Simulation summary

r2SCAN+rVV10 gives a surface O atom (bonded to H and 2 Al, and to Zr of the adsorbate; donating 2 H bonds to O; level with the adsorbate-free surface's top heavy atom; one of 2 alike) beside the adsorbed product of the step O-H* + ZrCl4 → O-ZrCl3* + HCl on hydroxylated α-Al2O3(0001), with 15.3 bridging OH per nm² (coverage 0.73 per nm²) (remark: the product may have lower forms) a length of the O–H bond of 0.98 Å, a minimum O–Al bond length of 1.86 Å, a longest O–Al bond length of 2.06 Å, an O–Zr bond length to the adsorbate of 2.29 Å and a r(H···O) of the shortest donated H-bond of 2.02 Å.
r2SCAN+rVV10 predicts that a surface O atom (bonded to H and Si, and to Ga of the adsorbate; donating an H bond to O; level with the adsorbate-free surface's top heavy atom) beside intact adsorbed GaF3 on α-cristobalite SiO2(101) with 4.9 single silanols per nm² (coverage 0.61 per nm²) has a length of the O–H bond of 0.98 Å, a length of the O–Si bond of 1.69 Å, an O–Ga bond length to the adsorbate of 1.97 Å and a H···O distance as donor D in D–H···O of 2.15 Å.